DFT results

Compound	Space group	Case	Functional	Remark	Result
Y6PAs5	C2/m, #12	-	r²SCAN+SOC	-	D(E) averaged from about 0.4 eV below to about 0.4 eV above E_F 0.079 states/eV per atom
TaWS3Se	-	sheet	PBEsol	-	D(E) averaged from about 0.4 eV below to about 0.4 eV above E_F 0.458 states/eV per atom
Co5MoTi6	Immm, #71	niobium at the titanium position (8-fold site), 1 in 12	PBEsol	-	D(E) averaged from about 0.4 eV below to about 0.4 eV above E_F 0.953 states/eV per atom; spin polarization near E_F 10.69 %; maximum local spin moment 0.661 μB
Mo5V3	P4/mmm, #123	-	r²SCAN-L	-	D(E) averaged from about 0.4 eV below to about 0.4 eV above E_F 0.636 states/eV per atom
D022 Pt3V	I4/mmm, #139	iridium at the vanadium position, 1 in 8	vdW-DF-C09	-	D(E) averaged from about 0.4 eV below to about 0.4 eV above E_F 0.925 states/eV per atom; spin polarization near E_F 16.69 %; total spin magnetic moment of the cell 3.454 μB; maximum local spin moment 0.902 μB
Co2PtCu4Al3	P3m1	neutral Cu-on-Co antisite (11-fold site), 30-atom cell	r2SCAN	-	D(E) averaged from about 0.4 eV below to about 0.4 eV above E_F 0.449 states/eV per atom; spin polarization near E_F -19.80 %; total spin magnetic moment of the cell 8.383 μB; maximum local spin moment 1.832 μB
Al6Ni3Pt2Ir	P4mm, #99	neutral nickel vacancy (next to 8 Al, 1 Ir and 5 Ni), 48-atom cell	SG4	doubtful: a reported test of magnetic order or of stability may not show what is said of it	D(E) averaged from about 0.4 eV below to about 0.4 eV above E_F 0.375 states/eV per atom
Cu5Si2S7	C2, #5	neutral interstitial nitrogen atom, 28-atom cell	r2SCAN	-	D(E) averaged from about 0.4 eV below to about 0.4 eV above E_F 0.371 states/eV per atom
ZnPt2Y	P4/mmm, #123	neutral zinc on the yttrium site, 32-atom cell	PBEsol	-	D(E) averaged from about 0.4 eV below to about 0.4 eV above E_F 0.273 states/eV per atom
Ni3C	R-3c	Al substituting for Ni, 16.7% Al	AM05	-	D(E) averaged from about 0.4 eV below to about 0.4 eV above E_F 0.392 states/eV per atom
W4Mo2C3	Cm	neutral Mo-on-W antisite (site 3 of 3), 27-atom cell	r²SCAN+SOC	-	D(E) averaged from about 0.4 eV below to about 0.4 eV above E_F 0.555 states/eV per atom
rutile VO2	P42/mnm	Ru substituting for V, 25% Ru	r2SCAN	doubtful	D(E) averaged from about 0.4 eV below to about 0.4 eV above E_F 0.440 states/eV per atom; spin polarization near E_F 92.22 %; total spin magnetic moment of the cell 1 μB; maximum local spin moment 0.972 μB
Nb	Im-3m	-	r²SCAN+SOC	-	D(E) averaged from about 0.4 eV below to about 0.4 eV above E_F 1.403 states/eV per atom
Au2Pd5Fe	I4/mmm, #139	chromium at the iron position, 1 in 4	HSE06	-	D(E) averaged from about 0.4 eV below to about 0.4 eV above E_F 0.442 states/eV per atom; spin polarization near E_F -16.03 %; maximum local spin moment 3.879 μB
indium monoselenide	Pmmn, #59	lead at the indium position (6-fold site), 1 in 12	r²SCAN+rVV10	-	D(E) averaged from about 0.4 eV below to about 0.4 eV above E_F 0.148 states/eV per atom
ordered Hf0.5Ti0.5NiGe2	P4mm, #99	vanadium at the hafnium position, 1 in 4	r2SCAN	-	D(E) averaged from about 0.4 eV below to about 0.4 eV above E_F 0.660 states/eV per atom
AuAl	Pnma	-	LDA	-	D(E) averaged from about 0.4 eV below to about 0.4 eV above E_F 0.240 states/eV per atom
Ge5Sb3	Pm-3m	-	LDA (VWN)	doubtful	D(E) averaged from about 0.4 eV below to about 0.4 eV above E_F 0.505 states/eV per atom
Al3Ti10Sb3	P-62m, #189	arsenic at the antimony position, 1 in 6	r2SCAN	-	D(E) averaged from about 0.4 eV below to about 0.4 eV above E_F 0.767 states/eV per atom
Mn6MoTi5	Immm, #71	-	PBEsol	-	D(E) averaged from about 0.4 eV below to about 0.4 eV above E_F 0.937 states/eV per atom; isotropic shear modulus μ (Hill approximation) 89.08 GPa; Young's modulus E in the Hill approximation 234.8 GPa; Voigt-Reuss-Hill Poisson ratio ν_VRH 0.318; polycrystalline longitudinal sound velocity 6.785 km s⁻¹; polycrystalline shear wave velocity 3.506 km s⁻¹
InIr2Ti	P4/mmm, #123	neutral interstitial nitrogen atom, 32-atom cell	r²SCAN+D3(BJ)	-	D(E) averaged from about 0.4 eV below to about 0.4 eV above E_F 0.392 states/eV per atom
Zn2TiMg	P4/mmm, #123	mercury at the zinc position, 1 in 16	PBEsol	-	D(E) averaged from about 0.4 eV below to about 0.4 eV above E_F 0.584 states/eV per atom
In4Ca3Ge2	P31m, #157	-	vdW-DF3-opt2	-	D(E) averaged from about 0.4 eV below to about 0.4 eV above E_F 0.379 states/eV per atom
AuRh2Ti3	P4/mmm, #123	manganese at the titanium position (next to 8 Rh and 4 Ti), 1 in 12	PBEsol	-	D(E) averaged from about 0.4 eV below to about 0.4 eV above E_F 1.071 states/eV per atom; spin polarization near E_F 2.36 %; total spin magnetic moment of the cell 7.702 μB; maximum local spin moment 3.607 μB